First-principles data

| Crystal | Space group | Theory | Result |
|---|---|---|---|
| monoclinic thallium mercury manganese chloride TlHgMnCl5 | C2/c | r2SCAN+U+rVV10 | band center ε_3d − E_VBM of occupied Mn states -2.52 eV; number of electrons in occupied 3p states per Cl atom 5.6; band center ε_3p − E_VBM of occupied Cl states -2.07 eV |
| rhombohedral intermetallic LaCoZn2 | R3m | DFT (r2SCAN) | average La Bader charge 1.32 e; average Co Bader charge -0.56 e; average Zn Bader charge -0.38 e |
| orthorhombic potassium arsenide K3As11 | Pbcn | r2SCAN+rVV10 | mean Bader atomic volume of potassium 23.0 Å^3; mean Bader atomic volume of arsenic 31.9 Å^3 |
| trigonal cesium bismuth cadmium chloride CsBiCdCl6 | P312 | r2SCAN shifted to the HSE06 gap + spin-orbit coupling | no(589 nm) 1.88; refractive index n in the crystallographic c direction at λ = 589 nm 1.85 |
| Cu3Au-type Pt3Zn | - | DFT (r2SCAN) | λ_dip (reflectance) 630 nm; R at the reflectance dip 62 % |
| trigonal intermetallic TiIrZn | P-3m1 | DFT (r2SCAN) | bulk elastic modulus 193 GPa |
| monoclinic intermetallic Ti4NbRu | C2/m | DFT (r2SCAN) | bulk elastic modulus 152 GPa |
| orthorhombic barium lead aluminum oxide BaPbAl4O8 | Imm2 | r2SCAN shifted to the HSE06 gap + spin-orbit coupling | refractive index at 589 nm for light polarized along a 1.84; nb(589 nm) 1.84; refractive index n in the crystallographic c direction at λ = 589 nm 1.85 |
| orthorhombic magnesium manganese chromium oxide Mg14MnCrO16 | Pmmm | r2SCAN+U shifted to the HSE06 gap | n∞ 1.74; electronic dielectric constant 3.03; index of refraction at 589 nm 1.78; long-wavelength birefringence 0.066; birefringence Δn at 589 nm 0.125; direct optical absorption onset E_onset at 1 μm⁻¹ 2.93 eV |
| tetragonal magnesium palladium telluride Mg2Pd9Te | P4/mmm | DFT (r2SCAN) | avg. Im ε_inter for λ from 800 to 2500 nm 46 |
| triclinic intermetallic Mg4In3Bi2 | P-1 | r2SCAN+rVV10 | calculated Eg 0.00 eV |
| cubic intermetallic YMgNiZn | F-43m | DFT (r2SCAN) | lightness (L*) 76; CIELAB a* 6; CIELAB yellow-blue coordinate b* 19; chroma C* 20 |